First-principles data

Hf3ZrV2N6 (P-6m2), on the lattice of Hf3ZrNb2N6 by MS-PBEl → D(E) averaged from about 0.4 eV below to about 0.4 eV above E_F 0.516 states/eV per atom
Al3AsGa4N5P (Cm, No. 8) by r²SCAN+D3(BJ) → D(E) averaged from about 0.4 eV below to about 0.4 eV above E_F 0.052 states/eV per atom
AlB8Mg2Ta (P6/mmm, No. 191) by r²SCAN+SOC → D(E) averaged from about 0.4 eV below to about 0.4 eV above E_F 0.143 states/eV per atom
TiV2Co6Sn3 (Immm), at 8 GPa by r2SCAN → D(E) averaged from about 0.4 eV below to about 0.4 eV above E_F 0.409 states/eV per atom, spin polarization near the Fermi level 97.28 %, largest local spin magnetic moment μ_spin 1.196 μ_B